{"compound": "LiCaAlF6", "space_group": "No. 163", "method": "r²SCAN", "F_vib including zero-point energy at 50 K [meV atom⁻¹]": 61, "F_vib including zero-point energy at 100 K [meV atom⁻¹]": 60, "F_vib including zero-point energy at 200 K [meV atom⁻¹]": 51, "F_vib including zero-point energy at 298 K [meV atom⁻¹]": 34, "F_vib including zero-point energy at 600 K [meV atom⁻¹]": -54, "F_vib including zero-point energy at 1000 K [meV atom⁻¹]": -227}
{"compound": "NbBr4", "space_group": "C2/m", "method": "r2SCAN+rVV10", "F_vib including zero-point energy at 50 K [meV atom⁻¹]": 24, "F_vib including zero-point energy at 100 K [meV atom⁻¹]": 18, "F_vib including zero-point energy at 200 K [meV atom⁻¹]": -8, "F_vib including zero-point energy at 298 K [meV atom⁻¹]": -44, "F_vib including zero-point energy at 600 K [meV atom⁻¹]": -200, "F_vib including zero-point energy at 1000 K [meV atom⁻¹]": -467}
{"compound": "PtIn", "space_group": "No. 12", "method": "r²SCAN", "F_vib including zero-point energy at 50 K [meV atom⁻¹]": 19, "F_vib including zero-point energy at 100 K [meV atom⁻¹]": 12, "F_vib including zero-point energy at 200 K [meV atom⁻¹]": -16, "F_vib including zero-point energy at 298 K [meV atom⁻¹]": -55, "F_vib including zero-point energy at 600 K [meV atom⁻¹]": -221, "F_vib including zero-point energy at 1000 K [meV atom⁻¹]": -502}
{"compound": "Na2TiO3", "space_group": "C2/c", "method": "r²SCAN", "F_vib including zero-point energy at 50 K [meV atom⁻¹]": 64, "F_vib including zero-point energy at 100 K [meV atom⁻¹]": 63, "F_vib including zero-point energy at 200 K [meV atom⁻¹]": 54, "F_vib including zero-point energy at 298 K [meV atom⁻¹]": 38, "F_vib including zero-point energy at 600 K [meV atom⁻¹]": -48, "F_vib including zero-point energy at 1000 K [meV atom⁻¹]": -218}